Simulation summary

## SrTiN2, thin (100)-oriented layer, thickness ≈ 10 Å, Hf substituted for the outermost Ti
DFT-HSE06 results
calculated smallest direct gap: 2.117 eV